First-principles data

## Al2As3Ga2Sb (C2), under biaxial strain of -3% in the (001) plane
PBEsol results
remark: without LO-TO splitting
maximum zone-center phonon frequency (no LO-TO splitting): 369 cm-1

## YRuSi (P-6m2)
BEEF-vdW results
formation energy from the elements: -0.62 eV per atom